| Formula | Space group | System | Functional | Remark | Result |
|---|---|---|---|---|---|
| densified amorphous SiO2 | - | one He atom, at one cell's bottleneck, in a ring of 8 Si and 8 O atoms, centred 1.96 Å from the nearest atom of the undisturbed glass, closest contact He to O 2.23 Å | transition-state theory on r²SCAN+rVV10 | not checked against measurements; the glass is a bond-switching model; uncertain by an order of magnitude or more; a real film may be far more permeable | decimal logarithm of the permeability P (mol m⁻¹ s⁻¹ Pa⁻¹) of that simulation cell in the dilute-gas limit at 25 °C -18.9; decimal logarithm of the permeability P (mol m⁻¹ s⁻¹ Pa⁻¹) of that simulation cell in the dilute-gas limit at 200 °C -16.8; decimal logarithm of the permeability P (mol m⁻¹ s⁻¹ Pa⁻¹) of that simulation cell in the dilute-gas limit at 400 °C -15.7; decimal logarithm of the permeability P (mol m⁻¹ s⁻¹ Pa⁻¹) of that simulation cell in the dilute-gas limit at 900 °C -14.6 |
| dissociation of adsorbed Al(CH3O)I2 into adsorbed AlI2 and CH3O on the Al-terminated Al3Ta(110) surface | - | - | r²SCAN+rVV10//rev-vdW-DF2 | the same calculation in rev-vdW-DF2 missed its lab check; a stray imaginary mode, so a lower structure may lie near | activation energy from the adsorbed reactant 1.02 eV; transition-state energy relative to the gas-phase reactant -2.24 eV |
| Ir on Ni's site in amorphous Ni55W45 | - | mean over sites | RPBE on r²SCAN geometries | the same calculation in r2SCAN missed its lab check; a learned potential made the glass; sites were chosen for an easy hop of the host's atom | vacancy-mechanism activation energy referenced to Ni self-diffusion, ΔEm − Eb with Eb positive for attraction 0.06 eV |
| RuCl2 on Al-terminated RuAl(100) | - | - | r²SCAN+rVV10//rev-vdW-DF2 | the same calculation in rev-vdW-DF2 missed its lab check | ΔEf (vs. Ru(s), HCl(g), H2(g)) -1.82 eV |
| diamond cubic elemental silicon | Fd-3m | H_i–Pt_Si complex, charge 0, spin 1/2, about Cs symmetry, nucleus: Si with 4 Si at 2.35 to 2.36 Å, 3.95 Å from the atom with the most spin, mean of 2 alike | PBEsol on HSE06 geometries | - | N↑ − N↓ in the atom's Voronoi cell 0.021 electrons |
| antipolar o-ZrO2 (Pbca) with 6.25% Gd cation substitution compensated by 1.56% vacancies on the O sublattice | - | film constrained in plane to the (001) net of the polar phase, biaxially strained by -1%, own lowest-energy orientation, alloy modeled by one Zr30Gd2O63 SQS | GGA-PBEsol | not checked against measurements | smallest pseudocubic lattice constant 5.026 Å; intermediate pseudocubic lattice constant 5.129 Å; longest cell edge in the pseudocubic setting 5.210 Å |
| In-Ga-Zn oxide (amorphous, 2:1:3 metal atomic ratio) | - | Ga atom (bonded to 4 O; to 5 O without the defect; 2.27 Å from the defect) at an O vacancy (charge +2; the missing O was bonded to 2 In, 1 Ga and 1 Zn; nearest metals In at 2.2 Å, Ga at 2.3 Å, In at 2.3 Å, Zn at 2.9 Å and Zn at 3.4 Å) | LAK on r²SCAN geometries | such values missed their lab check; a learned potential made the glass; includes a lasting rearrangement of the glass; the sign means little, as η is near 1 | C_Q (e²qQ/h) of ⁷¹Ga -12.1 MHz |
| O-precovered Ru(0001) (θ = 0.25 ML, hcp hollows, 2×2 structure) | - | HfCl4 adsorbed, surface cell area 1.01 nm², p = 10 Pa | transition-state theory on r²SCAN+rVV10 | not checked against measurements | base-10 logarithm of the equilibrium fractional coverage of the intact adsorbate at 250 °C, without reactions 0.0 |
| the gas-phase reaction AlBr3(NH3) → AlBr3 + NH3 | - | - | a collision-limit estimate on ωB97M(2)//PBE0-D3(BJ) | not checked against measurements | common logarithm of an upper bound on the high-pressure-limit rate constant in s⁻¹ at 200 °C 0.7; common logarithm of an upper bound on the high-pressure-limit rate constant in s⁻¹ at 300 °C 3.5; common logarithm of an upper bound on the high-pressure-limit rate constant in s⁻¹ at 400 °C 5.6 |
| InGaZnO4 in the amorphous phase | - | O atom (neighbours Ga at 1.85 Å (which has 4 O), Ga at 1.85 Å (3 O), In at 2.14 Å (5 O); 2.66 Å from the defect) at an O vacancy (charge +1; the missing O was bonded to 1 In, 1 Ga and 1 Zn; nearest metals Zn at 1.9 Å, Ga at 2.0 Å, In at 2.6 Å, Ga at 2.6 Å and In at 2.9 Å) | r²SCAN | not checked against measurements; a learned potential made the glass; it may ionize in a larger cell; this form is never the stable one in HSE06 | isotropic ¹⁷O hyperfine constant a_iso -54.1 MHz; ¹⁷O hyperfine tensor eigenvalue closest to zero -44.2 MHz; intermediate-magnitude principal value of the ¹⁷O hyperfine tensor -44.5 MHz; largest-magnitude ¹⁷O A-tensor principal component -73.7 MHz |
| pristine Mo(110) | - | reaction [C4H9S]* + Ru(EtCp)2 → EtCp* + [C4H9S]Ru(EtCp) (Ru(EtCp)2 = bis(ethylcyclopentadienyl)ruthenium) at a full inhibitor layer of butanethiol (bound by BuSH → C4H9S* + ½ H2; 5.9 per nm²), surface cell area 1.54 nm², p = 10 Pa | transition-state theory on rev-vdW-DF2//r²SCAN+rVV10 | not checked against measurements; a structure isn't fully relaxed; an inhibitor lifts off the surface, over an unknown barrier; from a constrained structure, not a true saddle; with estimated vibrations | log10 of the forward rate constant from the adsorbed state (s⁻¹) at 250 °C -73.1 |
| bilayer-stepped 4H-SiC(000-1):H surface | - | reaction Cl(g) + H* → HCl(g) (abstraction by a radical) at a surface Si atom at a step's edge, lateral cell area of 2.62 nm² | r²SCAN+rVV10 | a carrier lies partly on the slab's underside | zero-point energy correction to the reaction energy from the separated reactants to the separated products -0.06 eV |
| TaO(H3SiO4)(OH)3(H2O)⁻ (aq) | - | octahedral, singlet, ligand bound by 1 O, protonated at O ×3; ligand, in any protonation state: silicate | B3LYP-D4/C-PCM with 12 explicit outer waters | - | mean length of the bonds between Ta and ligand O 2.014 Å; d_avg(Ta=O) 1.779 Å; average Ta–O(hydroxide) bond length 2.029 Å; d_avg(Ta–OH₂) 2.484 Å; number of hydrogen bonds donated to outer-sphere water molecules 5; number of hydrogen bonds donated to the solute by outer-shell water molecules 8 |
| freestanding polar orthorhombic (Pmn2_1) HfO2 (101) slab with 6 cation layers | - | indexed on a 3.4 × 5.1 × 3.8 Å cell, with 1 × (OH⁻ added on the positive face and H⁺ added on the negative face) per 26 Å² cell, faces named by its polarization as cut | LDA on r²SCAN+rVV10 geometries | not checked against measurements; the film left that phase as it relaxed, and what it became depends on the search; sensitive to the arrangement of H | vacuum-level shift on going from the negatively to the positively polarised face 0.40 eV |
| amorphous SiO2 with one OH group per six Si atoms (Si36O75H6 model) | - | reaction Si-O + HF → Si-F + H-O of one molecule with one Si-O bond, one representative site, d(Si–O) = 1.62 Å, ∠Si–O–Si = 131°, attacked Si bound to 4 O, leaving O to 2 Si | PBE0-D3(BJ) on r²SCAN+rVV10 geometries | the glass is a bond-switching model; the attacked bond doesn't fully break | calculated Eg(Γ) at the transition state 8.02 eV; calculated band gap Eg of the simulation cell (Γ point, product) 8.06 eV |
| atomic F adsorbed on bare θ-TaN(0001), ending in Ta | - | θ = 1.12 nm⁻² | vdW-DF2 | the surface is metastable, as it has a lower form | minimum F-Ta distance between adsorbate F and surface Ta 2.25 Å |
| Cu adatom on a free-standing 1T-HfS2 monolayer containing a single top-layer S vacancy | - | relaxed adsorption geometry, approach from above | r²SCAN+rVV10 | the spin state depends on the k-mesh | Hirshfeld magnetic moment of Cu 0.01 μB; total magnetization 1 μB |
| Ba3Ti2O7 | Fmm2 | - | LDA | the same calculation in r2SCAN+rVV10 missed its lab check; functionals disagree over twofold along one direction; functionals disagree on how polar it is; the cell is polar, so this may be a frozen ferroelectric's response | static dielectric constant ε0 (at 0 K) 178.0 |
| gallia (Ga2O3) | C2/m | decohesion between adjacent (001) planes, β-Ga2O3 structure, b < c < a, β = 104°, cleaved between atomic layers 0.71 Å apart, both surfaces O-terminated | PBEsol on rescaled r²SCAN geometries | not checked against measurements | rigid W_sep (both faces together, unrelaxed) 4.44 J m⁻²; peak cohesive stress in unrelaxed cleavage, approximated by the stress at r2SCAN's peak-stress opening 32.0 GPa |
| a-In-Zn-O (cation ratio In:Zn = 1:5) | - | O atom (bonded to 2 In and 2 Zn; 3.46 Å from the defect) at an O vacancy (charge 0; the missing O was bonded to 3 In; nearest metals In at 1.8 Å, In at 1.9 Å, In at 2.3 Å, Zn at 3.1 Å and Zn at 3.2 Å) | r²SCAN | not checked against measurements; a learned potential made the glass; with the core hole its sign may differ | initial-state oxygen 1s core-electron binding energy minus its mean value in the film without defects 0.06 eV; O 1s binding energy shift in the initial-state approximation, relative to the same atom without the defect 0.04 eV |
| fluorinated α-Al2O3(0001), with 15.3 F per nm² | - | reaction Al* + 3 F* + 2 CO(g) → Al vacancy + AlF3(CO)2(g) at a top Al atom (originally bonded to 3 O and 3 F), 1.37 nm² cell | r²SCAN+rVV10 | not checked against measurements | overall reaction energy, normalized per atom removed 3.69 eV |
| alpha-antimony tritelluride | - | point defect Al_i | DD-RSH-CAM | this charge state isn't settled | nearest-neighbour distance dNN of Al (neighbour: Te), charge +1 2.64 Å |
| bare W(110) | - | C atom (bonded to 2 O and C, and to W of the surface) of intact adsorbed acetic acid, coverage 0.88 per nm² | r²SCAN on r²SCAN+rVV10 geometries | at best metastable, as a reacted form is lower | ground-state partial charge on C from Bader analysis 0.58 e; C Bader charge (core-hole state, incl. hole charge) -0.17 e; ΔN_Bader of the adsorbate (core-hole state minus ground state, overestimates charge transfer) 0.67 |
| GaAs (F-43m) with Cd on 1.56% of the Ga sites (3.4×10²⁰ cm⁻³) | - | periodic array of neutral dopants, at the undoped r2SCAN lattice, no spin-orbit coupling | r²SCAN | not checked against measurements | valence-band shift ΔEv relative to the undoped crystal, aligned at the host cores 0.073 eV; Bloch spectral weight of the VB edge 92 %; Cd contribution to the valence band maximum 2.4 %; EC(doped) − EC(undoped) with the host cores aligned 0.030 eV; retained spectral weight at the conduction band minimum (CBM) 98 %; CBM weight on Cd 0.2 % |